r²SCAN gives CaLa3VO8 (space group Cmcm, orthorhombic) an average Ca Bader charge of 1.60 e, an average La Bader charge of 2.13 e, an average V Bader charge of 2.23 e and an average O Bader charge of -1.28 e.
r2SCAN+U shifted to the HSE06 gap predicts that NaSn2MoF8 (space group P-1, triclinic) has a RI (long-wavelength limit) of 1.69, a high-frequency dielectric constant of 2.85, a real part of the complex refractive index at 589 nm of 1.73, a Δn(λ → ∞) of 0.045, an optical birefringence at 589 nm of 0.056 and an Abbe no. of 23.